{"formula": "(112̄0)-oriented SrMg₂CO surface", "sg": "P3m1", "case": "3.7 Å thick film", "xc": "GGA-PBEsol", "mean nearest-neighbour distance [Å]": 2.126, "film thickness t from the outermost nuclear positions [Å]": 1.890, "shortest interatomic distance [Å]": 1.951}
{"formula": "(100)-oriented ordered Ni₂Ge₀.₅Si₀.₅ surface", "sg": "Pmn2₁", "case": "7.5 Å thick film", "xc": "GGA-PBEsol", "surface formation energy [J/m^2]": 2.0}
{"formula": "(112̄0)-oriented GaAlNAs surface", "sg": "P3m1", "case": "3.6 Å thick film", "xc": "GGA-PBE", "remark": "doubtful: it includes the strain energy of another functional's geometry", "surface formation energy [J/m^2]": 0.1}
{"formula": "Sr₂TiMnO₆", "sg": "Fm3̄m", "case": "neutral Ti vacancy, 40 atoms per supercell", "xc": "GGA-PBEsol", "remark": "not the ground state", "average nearest-neighbor outward relaxation at the defect site [Å]": 0.143, "largest atomic shift in the host crystal [Å]": 0.143}
{"formula": "C54 TiSi2", "sg": "Fddd", "case": "(001) surface, 12.8 Å film", "xc": "r²SCAN", "surface formation energy [J/m^2]": 2.0}
{"formula": "AlInGa₄As₆", "sg": "C222", "xc": "PBE+D3", "average volume per atom [Å³ per atom]": 24}
{"formula": "W₄Mo₂Ir₃Ag₃", "sg": "Pm", "xc": "GGA-PBEsol", "N(E) within ~0.4 eV of E_F [states/eV per atom]": 0.645}
{"formula": "SnSiO4", "sg": "Cmmm", "case": "(010) surface, 6.4 Å film", "xc": "GGA-PBEsol", "EA [eV]": 5.9}
{"formula": "HfSeTe", "case": "2D sheet", "xc": "GGA-PBEsol", "unit-cell edge length a [Å]": 3.793, "distance between the outermost atomic planes [Å]": 3.346}
{"formula": "WMoSeTe₃", "sg": "P3m1", "case": "neutral Te vacancy (site 3 of 3), pure-element reservoirs, 24-atom supercell", "xc": "rev-vdW-DF2", "E_f [eV]": 2.5}
{"formula": "ReW2O9", "sg": "P-3m1", "xc": "r²SCAN", "N(E) within ~0.4 eV of E_F [states/eV per atom]": 0.144}
{"formula": "(110)-oriented zinc-blende GaSb surface", "sg": "F4̄3m", "case": "4.4 Å thick film", "measured": "electron affinity 4.06 eV (single crystal, (110) face, photoelectric threshold minus gap)", "xc": "r2SCAN+D4", "EA [eV]": 3.8}
{"formula": "(112̄0)-oriented InAl₂N₂As surface", "sg": "P3m1", "case": "7.0 Å thick film", "xc": "r2SCAN+D3(BJ)", "EA [eV]": 4.4}
{"formula": "ordered GeS₀.₂₅Se₀.₇₅", "case": "I substitutional on S in a sheet, on 1 of 4 sublattice sites", "xc": "GGA-PBEsol", "work function Φ [eV]": 4.2}
{"formula": "ordered PtSe₁.₂₅S₀.₇₅", "case": "2D sheet", "xc": "GGA-PBE", "remark": "doubtful", "EA [eV]": 4.4}
{"formula": "Ga₅Sb₃PAs", "sg": "P1", "xc": "GGA-PBE", "formation energy [eV atom⁻¹]": -0.2}
{"formula": "(100)-oriented ordered HgSe₀.₈Te₀.₂ surface", "sg": "I4̄m2", "case": "6.6 Å thick film", "xc": "HSE", "E_vac − E_VBM [eV]": 5.6}
{"formula": "(100)-oriented AgCu₂Cl₃ surface", "sg": "I4̄m2", "case": "7.5 Å thick film", "xc": "GGA-PBEsol", "computed energy band gap [eV]": 0.9}
{"formula": "Ta₃NbC₃", "sg": "R3m", "xc": "PET-OMat-S (machine-learned potential)", "formation energy [eV atom⁻¹]": -0.6}
{"formula": "ordered AlP₀.₅As₀.₅", "sg": "R3m", "case": "neutral antisite P on the Al sublattice (next to 3 As and 1 P), pure-element reservoirs, 64-atom supercell", "xc": "PET-OMat-S (machine-learned potential)", "E_f [eV]": 2.4}
{"formula": "InB3P2Sb2", "sg": "R3m", "case": "(11-20) surface, 9.3 Å film", "xc": "PBE+D3(BJ)", "E_vac − E_VBM [eV]": 4.7}
{"formula": "Mo₃B₂", "sg": "P4/mbm", "xc": "PET-OMAD-S (machine-learned potential)", "formation energy [eV atom⁻¹]": -0.4}
{"formula": "InGa₂Al₃Te₆", "case": "2D sheet", "xc": "GGA-PBE", "mean in-plane stiffness (2D Young's modulus) [N/m]": 51.61}
{"formula": "ordered Hf₀.₇₅Ti₀.₂₅S₂", "sg": "P2/m", "xc": "HSE", "computed energy band gap [eV]": 1.4}